Calculations on trigonal hafnium zirconium tin selenide HfZrSnSe6 (P312) with vdW-DF-cx (remark: doubtful: it includes the strain energy of another functional's geometry) yield a formation energy of -1.0 eV per atom.
Calculations on Co2CuIn2 (I4/mmm) with PET-OMat-S (machine-learned potential) yield a formation energy of 0.2 eV per atom.
Calculations on monoclinic Hf-Ir-Au compound Hf4Ir3Au (Pm) with r2SCAN meta-GGA yield a formation energy of -0.9 eV per atom.
Calculations on cubic nickel indium oxide NiIn2O4 (Fd-3m) (moments aligned ferromagnetically) with DFT (PBEsol) yield a formation energy of -1.2 eV per atom.
With PET-MAD-S 1.6 (machine-learned potential), we obtain for rhombohedral In3B4N6As (R3m) a formation energy of 0.0 eV per atom.
With MACE-MPA-0 (machine-learned potential), we obtain for monoclinic cobalt platinum iridium silicide CoPtIr2Si4 (Pm) a formation energy of -0.7 eV per atom.
With r2SCAN+D3(BJ), we obtain for trigonal indium bismuth selenide InBi4Se7 (P-3m1) a formation energy of -0.4 eV per atom.
Calculations on SnTiF6 (Fm-3m) with DFT (PBEsol) yield a formation energy of -3.0 eV per atom.
Calculations on monoclinic yttrium manganese iron silicide YMnFeSi2 (C2) with PET-OMat-S (machine-learned potential) yield a formation energy of -0.7 eV per atom.
Calculations on monoclinic Rb2Si3Te5 (C2/m) with N12 (remark: doubtful: it includes the strain energy of another functional's geometry) yield a formation energy of -0.2 eV per atom.
With rVV10, we obtain for orthorhombic C2N2O3 (Pnma) a formation energy of 0.4 eV per atom.
Calculations on trigonal lead cadmium zinc selenide PbCdZn2Se4 (P3m1) with vdW-DF-cx yield a formation energy of -0.5 eV per atom.
Calculations on tetragonal Cu-Ni compound Cu3Ni (P4/mmm) with r2SCAN meta-GGA yield a formation energy of 0.0 eV per atom.
With DFT (PBEsol), we obtain for monoclinic cesium hafnium oxide Cs4HfO4 (C2/m) a formation energy of -1.7 eV per atom.
Calculations on tetragonal Sr2Li2STeF2 (P4mm) with DFT-LDA yield a formation energy of -2.6 eV per atom.
With r2SCAN meta-GGA, we obtain for trigonal Al5InSb2As4 (P3m1) a formation energy of -0.4 eV per atom.